Relaxed structures from a DFT study of SiH3SiH2 adsorbed on Si-terminated IrSi(011) (axes b < a < c) precovered with 5.1 F per nm²

They can include metastable forms and reference structures, such as a clean host or a free molecule. Learned potentials proposed many of the starting structures, and made any amorphous part.

A slab (F8H5Ir48Si50), relaxed in rev-vdW-DF2 with the first 48 atoms held:
111
Lattice="13.176 0 0 -5.5698 11.9409 0 0 0 25" pbc="T T F"
Si 6.923 2.416 6
Si -0.296 2.818 6
Si 2.237 5.401 6
Si 8.194 5.803 6
Si -2.449 8.386 6
Si 3.507 8.788 6
Si 6.04 11.371 6
Si -1.179 11.774 6
Ir 0.398 0.6 6.788
Ir 4.62 2.107 6.788
Ir 8.888 3.585 6.788
Ir -0.066 5.092 6.788
Ir 4.201 6.571 6.788
Ir 8.423 8.078 6.788
Ir -0.485 9.556 6.788
Ir 3.737 11.063 6.788
Ir 6.696 0.194 7.05
Ir 10.963 1.672 7.05
Ir 2.009 3.179 7.05
Ir 6.277 4.657 7.05
Ir -2.677 6.164 7.05
Ir 1.59 7.643 7.05
Ir 5.812 9.15 7.05
Ir -3.096 10.628 7.05
Si 2.703 0.961 7.837
Si 8.66 1.364 7.837
Si 11.193 3.947 7.837
Si 3.973 4.349 7.837
Si 6.506 6.932 7.837
Si -0.713 7.334 7.837
Si 1.82 9.917 7.837
Si 7.777 10.319 7.837
Si 12.434 0.724 8.916
Si 5.215 1.126 8.916
Si 7.747 3.709 8.916
Si 0.528 4.111 8.916
Si 3.061 6.694 8.916
Si 9.018 7.096 8.916
Si -1.625 9.68 8.916
Si 4.331 10.082 8.916
Ir 10.131 0.415 9.704
Ir 1.222 1.894 9.704
Ir 5.444 3.401 9.704
Ir 9.712 4.879 9.704
Ir 0.758 6.386 9.704
Ir 5.025 7.864 9.704
Ir -3.929 9.371 9.704
Ir 0.339 10.849 9.704
Ir 7.501 1.501 9.868
Ir -1.372 2.952 9.875
Ir 2.833 4.492 9.902
Ir 7.105 5.938 9.874
Ir -1.868 7.463 9.869
Ir 6.621 10.447 9.882
Ir -2.256 11.916 9.875
Ir 2.446 8.969 10.028
Si 3.487 2.27 10.713
Si 9.508 2.641 10.674
Si -1.167 5.243 10.674
Si 4.78 5.644 10.745
Si 7.312 8.236 10.682
Si 0.123 8.613 10.692
Si 2.625 11.258 10.711
Si -4.556 11.599 10.685
Si 0.122 2.041 11.925
Si 6.046 2.442 11.9
Si 8.598 5.049 11.899
Si 1.402 5.433 11.899
Si 3.899 7.948 11.888
Si -3.271 8.441 11.921
Si -0.776 11.009 11.906
Si 5.172 11.361 11.905
Ir 6.243 4.79 12.442
Ir -2.527 6.194 12.426
Ir 6.858 0.227 12.47
Ir 10.92 1.776 12.45
Ir 2.147 3.208 12.523
Ir 5.944 9.106 12.481
Ir -3.118 10.773 12.462
Ir 4.14 1.261 12.706
Ir 8.313 2.827 12.656
Ir -0.543 4.234 12.672
Ir 7.993 7.24 12.662
Ir 1.566 7.67 12.713
Ir -1.006 8.765 12.699
Ir 7.436 11.735 12.684
Ir 3.258 10.126 12.853
Ir 3.679 5.761 13.041
Si 8.992 0.689 13.544
Si 10.337 3.938 13.535
Si 1.83 0.947 13.58
Si 4.422 3.505 13.637
Si -0.398 6.493 13.606
Si 5.793 6.876 13.639
Si 8.156 9.537 13.558
Si 0.893 9.995 13.603
H 3.956 10.556 14.274
H 3.134 5.244 14.528
Si 2.658 7.158 14.739
F 10.239 4.075 15.133
F 9.142 0.658 15.152
F 1.727 1.069 15.18
F 4.719 3.333 15.211
F -0.475 6.464 15.217
F 5.979 6.845 15.246
F 8.308 9.493 15.16
F 0.656 10.154 15.193
Si 3.757 9.145 15.297
H 5.188 9.19 15.698
H 1.963 6.591 15.932
H 2.94 9.885 16.3

A slab (F8H5Ir48Si50), relaxed in rev-vdW-DF2 with the first 48 atoms held:
111
Lattice="13.176 0 0 -5.5698 11.9409 0 0 0 25" pbc="T T F"
Si 6.923 2.416 6
Si -0.296 2.818 6
Si 2.237 5.401 6
Si 8.194 5.803 6
Si -2.449 8.386 6
Si 3.507 8.788 6
Si 6.04 11.371 6
Si -1.179 11.774 6
Ir 0.398 0.6 6.788
Ir 4.62 2.107 6.788
Ir 8.888 3.585 6.788
Ir -0.066 5.092 6.788
Ir 4.201 6.571 6.788
Ir 8.423 8.078 6.788
Ir -0.485 9.556 6.788
Ir 3.737 11.063 6.788
Ir 6.696 0.194 7.05
Ir 10.963 1.672 7.05
Ir 2.009 3.179 7.05
Ir 6.277 4.657 7.05
Ir -2.677 6.164 7.05
Ir 1.59 7.643 7.05
Ir 5.812 9.15 7.05
Ir -3.096 10.628 7.05
Si 2.703 0.961 7.837
Si 8.66 1.364 7.837
Si 11.193 3.947 7.837
Si 3.973 4.349 7.837
Si 6.506 6.932 7.837
Si -0.713 7.334 7.837
Si 1.82 9.917 7.837
Si 7.777 10.319 7.837
Si 12.434 0.724 8.916
Si 5.215 1.126 8.916
Si 7.747 3.709 8.916
Si 0.528 4.111 8.916
Si 3.061 6.694 8.916
Si 9.018 7.096 8.916
Si -1.625 9.68 8.916
Si 4.331 10.082 8.916
Ir 10.131 0.415 9.704
Ir 1.222 1.894 9.704
Ir 5.444 3.401 9.704
Ir 9.712 4.879 9.704
Ir 0.758 6.386 9.704
Ir 5.025 7.864 9.704
Ir -3.929 9.371 9.704
Ir 0.339 10.849 9.704
Ir 7.51 1.503 9.879
Ir -1.371 2.978 9.904
Ir 2.82 4.473 9.931
Ir 7.118 5.94 9.873
Ir -1.867 7.459 9.881
Ir 2.43 8.928 9.88
Ir 6.617 10.451 9.874
Ir -2.259 11.911 9.869
Si 3.519 2.259 10.687
Si 9.517 2.631 10.722
Si 4.827 5.628 10.697
Si 7.305 8.234 10.695
Si 0.136 8.609 10.688
Si 2.625 11.225 10.693
Si -4.572 11.607 10.678
Si -1.154 5.236 10.755
Si 0.09 2.104 11.906
Si 6.088 2.486 11.916
Si 8.615 5.059 11.918
Si 1.35 5.448 11.89
Si 3.906 8.047 11.93
Si -3.308 8.431 11.916
Si -0.766 11.062 11.921
Si 5.18 11.458 11.926
Ir -3.117 10.774 12.42
Ir 6.845 0.259 12.471
Ir 10.953 1.838 12.541
Ir 6.268 4.824 12.485
Ir -2.523 6.219 12.486
Ir 1.557 7.788 12.491
Ir 5.946 9.206 12.464
Ir 4.148 1.321 12.7
Ir 8.352 2.821 12.723
Ir 2.083 3.218 12.671
Ir 3.638 5.796 12.683
Ir 7.949 7.262 12.706
Ir -1.039 8.817 12.673
Ir 3.264 10.253 12.704
Ir 7.458 11.777 12.694
Ir -0.541 4.315 13.012
Si 9.029 0.599 13.596
Si 1.855 0.911 13.575
Si 4.403 3.598 13.573
Si 10.284 4.013 13.648
Si -0.365 6.681 13.643
Si 5.638 6.959 13.567
Si 8.147 9.562 13.559
Si 0.962 9.95 13.565
H -0.644 3.747 14.591
Si 1.22 3.96 14.756
H 1.756 5.313 15.127
F 9.183 0.56 15.196
F 1.917 0.819 15.19
F 4.541 3.573 15.181
F 10.026 4.188 15.229
F 5.52 7.098 15.164
F 8.32 9.556 15.157
F 0.855 10.081 15.164
F -0.362 6.82 15.251
H -0.198 1.755 16.61
Si 0.75 2.885 16.806
H 2.013 2.473 17.475
H 0.087 3.981 17.576

A slab (F8H5Ir48Si50), relaxed in rev-vdW-DF2 with the first 48 atoms held:
111
Lattice="13.176 0 0 -5.5698 11.9409 0 0 0 25" pbc="T T F"
Si 6.923 2.416 6
Si -0.296 2.818 6
Si 2.237 5.401 6
Si 8.194 5.803 6
Si -2.449 8.386 6
Si 3.507 8.788 6
Si 6.04 11.371 6
Si -1.179 11.774 6
Ir 0.398 0.6 6.788
Ir 4.62 2.107 6.788
Ir 8.888 3.585 6.788
Ir -0.066 5.092 6.788
Ir 4.201 6.571 6.788
Ir 8.423 8.078 6.788
Ir -0.485 9.556 6.788
Ir 3.737 11.063 6.788
Ir 6.696 0.194 7.05
Ir 10.963 1.672 7.05
Ir 2.009 3.179 7.05
Ir 6.277 4.657 7.05
Ir -2.677 6.164 7.05
Ir 1.59 7.643 7.05
Ir 5.812 9.15 7.05
Ir -3.096 10.628 7.05
Si 2.703 0.961 7.837
Si 8.66 1.364 7.837
Si 11.193 3.947 7.837
Si 3.973 4.349 7.837
Si 6.506 6.932 7.837
Si -0.713 7.334 7.837
Si 1.82 9.917 7.837
Si 7.777 10.319 7.837
Si 12.434 0.724 8.916
Si 5.215 1.126 8.916
Si 7.747 3.709 8.916
Si 0.528 4.111 8.916
Si 3.061 6.694 8.916
Si 9.018 7.096 8.916
Si -1.625 9.68 8.916
Si 4.331 10.082 8.916
Ir 10.131 0.415 9.704
Ir 1.222 1.894 9.704
Ir 5.444 3.401 9.704
Ir 9.712 4.879 9.704
Ir 0.758 6.386 9.704
Ir 5.025 7.864 9.704
Ir -3.929 9.371 9.704
Ir 0.339 10.849 9.704
Ir 7.51 1.504 9.879
Ir -1.371 2.978 9.904
Ir 2.82 4.473 9.932
Ir 7.118 5.94 9.873
Ir -1.867 7.459 9.881
Ir 2.43 8.928 9.881
Ir 6.617 10.451 9.874
Ir -2.259 11.911 9.869
Si 3.519 2.259 10.688
Si 9.518 2.631 10.723
Si 4.827 5.628 10.697
Si 7.305 8.235 10.695
Si 0.136 8.609 10.688
Si 2.625 11.225 10.693
Si -4.572 11.608 10.678
Si -1.154 5.237 10.754
Si 0.091 2.105 11.906
Si 6.089 2.488 11.916
Si 8.615 5.06 11.918
Si 1.351 5.45 11.891
Si 3.907 8.049 11.93
Si -3.308 8.432 11.915
Si -0.765 11.063 11.92
Si 5.181 11.46 11.926
Ir -3.116 10.775 12.419
Ir 6.846 0.26 12.472
Ir 10.953 1.839 12.542
Ir 6.268 4.826 12.484
Ir -2.522 6.22 12.485
Ir 1.557 7.79 12.491
Ir 5.947 9.208 12.464
Ir 4.15 1.323 12.701
Ir 8.353 2.823 12.724
Ir 2.084 3.22 12.675
Ir 3.639 5.797 12.684
Ir 7.949 7.263 12.706
Ir -1.039 8.819 12.673
Ir 3.265 10.255 12.705
Ir 7.46 11.779 12.695
Ir -0.54 4.317 13.008
Si 9.031 0.601 13.596
Si 1.857 0.911 13.575
Si 4.404 3.6 13.574
Si 10.285 4.015 13.647
Si -0.365 6.683 13.642
Si 5.638 6.96 13.567
Si 8.148 9.563 13.559
Si 0.963 9.952 13.566
H -0.638 3.762 14.594
Si 1.214 3.952 14.759
H 1.744 5.305 15.142
F 9.185 0.562 15.197
F 1.927 0.814 15.19
F 4.544 3.575 15.182
F 10.029 4.191 15.229
F -0.364 6.82 15.249
F 5.521 7.1 15.164
F 8.322 9.557 15.157
F 0.854 10.083 15.164
H -0.226 1.735 16.567
Si 0.721 2.86 16.795
H 1.97 2.437 17.483
H 0.046 3.95 17.563
